near-interface V_As plus N for Al2O3 on As-terminated GaAs(001), top interface Al2O3/GaAs(001) with As termination, no. 1, 0.7 Å on the GaAs side | HSE06 (remark: one site in one model; shallow levels aren't counted) | stable charge across the gap of GaAs 0.00 e